Computed values

Task: estimate the r2SCAN+rVV10 result for NbICl4 (C2/c).
Answer: ρ_calc 3.40 g cm⁻³, energy above the lowest-energy combination of other phases 65 meV/atom and E_coh 3.55 eV/atom